formula & space group & theory & remark & formation energy from the elements [eV atom⁻¹] \\
\hline
La$_4$YLiS$_8$ (lanthanum yttrium lithium sulfide) & I$\bar{4}$ & MACE-MPA-0 (machine-learned potential) & - & -2.08 \\
Ru-Al compound RuAl$_2$ & Fm$\bar{3}$m & vdW-DF-C09 & - & -0.25 \\
S1 Se5 Zn6 & P31m & PBEsol & - & -0.68 \\
Cl4 O4 Sc3 V1 & Fmm2 & LDA & doubtful: it includes the strain energy of another functional's geometry & -2.96 \\
LaYSb2B2N2 & P4mm & PET-OMat-S (machine-learned potential) & - & -0.39 \\
Mn-Ru-Au-Al compound MnRuAuAl & F$\bar{4}$3m & HSE06 & - & -0.43 \\
Sb4Se4Br3Cl & Cm & rVV10 & - & -0.58 \\
TaCoCuAl & Pmm2 & SOGGA & - & -0.04 \\
C2 Mg1 Si1 Zr4 & P$\bar{6}$m2 & HSE06 & doubtful: it includes the strain energy of another functional's geometry & -0.72 \\
Au$_3$P$_2$ (gold phosphide) & P$\bar{4}$m2 & HSE06 & - & 0.34 \\
La$_3$SnO (lanthanum tin oxide) & Imm2 & MACE-MPA-0 (machine-learned potential) & - & -1.51 \\
ordered Sc$_2$Se$_{0.5}$S$_{2.5}$ & Pm & vdW-DF2 & - & -2.05 \\
HfZr$_3$N (hafnium zirconium nitride) & Pm$\bar{3}$m & BEEF-vdW & - & -0.68 \\
MnAlO$_3$ (manganese aluminum oxide) & R$\bar{3}$ & PBEsol & not the ground state & -2.28 \\
ordered PbSe$_{0.2}$Te$_{0.8}$ & C2/m & r2SCAN+rVV10 & doubtful: it includes the strain energy of another functional's geometry & -0.54 \\
ordered Hg$_{0.75}$Mg$_{0.25}$S$_{0.5}$Se$_{0.5}$ & Cmm2 & PET-OMAD-S (machine-learned potential) & - & -0.46 \\